Simulation summary

Sc6Ru5Ge in Immm, (001) surface, 20.2 Å film by r2SCAN+D3(BJ)-ATM+SOC -> density of states within about 0.2 eV of the Fermi energy 0.607 states/eV per atom
Fe2Ga2S5 in P-3m1 by v2-sregTM (remark: not the ground state) -> density of states within about 0.2 eV of the Fermi energy 0.487 states/eV per atom, spin polarisation in the vicinity of the Fermi level -63.74 %, largest atomic spin magnetic moment 3.427 Bohr magnetons
Ru2CoCuAl4, (110) film, about 8 Å thick by optPBE-vdW -> density of states within about 0.2 eV of the Fermi energy 0.617 states/eV per atom, largest atomic spin magnetic moment 0.001 Bohr magnetons
TiRuPtAl in P4mm, (110) surface, 11.1 Å film by MS1 -> density of states within about 0.2 eV of the Fermi energy 0.368 states/eV per atom
Hf2TiNbN4 in I-4m2, (100) surface, 11.0 Å film by BEEF-vdW -> density of states within about 0.2 eV of the Fermi energy 0.421 states/eV per atom
VTe4 in P4/nbm by TM -> density of states within about 0.2 eV of the Fermi energy 0.169 states/eV per atom, spin polarisation in the vicinity of the Fermi level 24.27 %, largest atomic spin magnetic moment 1.400 Bohr magnetons
CaLa2Te3 in P-3m1 by r2SCAN+SOC -> density of states within about 0.2 eV of the Fermi energy 0.454 states/eV per atom
Pd8AuSn6 in R-3, (0001) surface, 10.9 Å film by BEEF-vdW (remark: doubtful) -> density of states within about 0.2 eV of the Fermi energy 0.422 states/eV per atom
CoPd, (10-10) film, about 9 Å thick ({211} on the underlying cubic axes), with Pt for the outermost Pd by TM -> density of states within about 0.2 eV of the Fermi energy 1.211 states/eV per atom, spin polarisation in the vicinity of the Fermi level -52.76 %, largest atomic spin magnetic moment 1.987 Bohr magnetons
TiAl3, (111) film, about 9 Å thick, with Rh for the outermost Al by v2-sregTM -> density of states within about 0.2 eV of the Fermi energy 0.754 states/eV per atom
AgIn4 in I4/m, (110) surface, 4.9 Å film by optB88-vdW (remark: doubtful: the k-mesh, or the interpolation on it, may be too coarse) -> density of states within about 0.2 eV of the Fermi energy 0.307 states/eV per atom
Cs2RbNbOF5 in I4mm, (100) surface, 13.3 Å film by r2SCAN+D3(BJ)-ATM (remark: doubtful: the average over energy may be far from the value at the Fermi level itself, and can even change the other way) -> density of states within about 0.2 eV of the Fermi energy 0.605 states/eV per atom
Zr3Ag5, (110) film, about 7 Å thick by DFT-PBEsol -> density of states within about 0.2 eV of the Fermi energy 0.788 states/eV per atom
LaRuNiGa2 in P4/nmm, (100) surface, 6.5 Å film by DFT-r2SCAN (remark: doubtful) -> density of states within about 0.2 eV of the Fermi energy 0.543 states/eV per atom
WMoGe2 in P-6m2, (11-20) surface, 11.1 Å film by TASK -> density of states within about 0.2 eV of the Fermi energy 0.343 states/eV per atom
Ga8Sn in I4/mmm, (110) surface, 6.1 Å film by HLE17 (remark: doubtful) -> density of states within about 0.2 eV of the Fermi energy 0.412 states/eV per atom
AuSb in Fm-3m, (110) surface, 4.0 Å film by DFT-HSE06 -> density of states within about 0.2 eV of the Fermi energy 0.629 states/eV per atom
ZrReSe4 in C2/m, sheet, 2 layers by MS-PBEl (remark: doubtful: the cells may differ in a second way, such as a distortion that only some of them made, so their differences needn't come from the stated change) -> density of states within about 0.2 eV of the Fermi energy 0.367 states/eV per atom
FeCo4Ni8 in C2/m, (001) surface, 10.1 Å film by PBEsol+SOC -> density of states within about 0.2 eV of the Fermi energy 1.284 states/eV per atom, largest atomic spin magnetic moment 2.573 Bohr magnetons, maximum magnitude of the site-projected orbital moment 0.146 Bohr magnetons
CoNiCu4 in Cm, (010) surface, 4.9 Å film by DFT-PBEsol -> density of states within about 0.2 eV of the Fermi energy 0.851 states/eV per atom, spin polarisation in the vicinity of the Fermi level -59.47 %, largest atomic spin magnetic moment 1.799 Bohr magnetons
RhCo2Ni in P4mm, (110) surface, 7.2 Å film by rMS-RPBEl -> density of states within about 0.2 eV of the Fermi energy 1.089 states/eV per atom, spin polarisation in the vicinity of the Fermi level -65.11 %, largest atomic spin magnetic moment 2.076 Bohr magnetons
Ta3WMn2, (101) film, about 12 Å thick ({310} on the underlying cubic axes), with Cr for the outermost Mn by DFT-HSE06 -> density of states within about 0.2 eV of the Fermi energy 0.418 states/eV per atom, spin polarisation in the vicinity of the Fermi level 17.33 %, largest atomic spin magnetic moment 3.441 Bohr magnetons
Ca9In4 in I4/m, (101) surface, 9.8 Å film by DFT-HSE06 -> density of states within about 0.2 eV of the Fermi energy 0.529 states/eV per atom
TaSnPtS6 in Cm, sheet, 1 layer by DFT (LDA) -> density of states within about 0.2 eV of the Fermi energy 0.384 states/eV per atom